## ZnCdMgO3 in P-3m1, under uniaxial strain of -1% in the [0001] direction
DFT-PBEsol results
volume per atom: 11 Å³/atom